Calculations on Ti4TlIn3Sn4 (Cm) with PET-OMat-S (machine-learned potential) (remark: doubtful: the cell and its end members may not have kept one structure) yield an energy of mixing ΔE_mix (reference states: TiInSn and TiTlSn, both in space group Cmcm) of 31.08 meV/atom.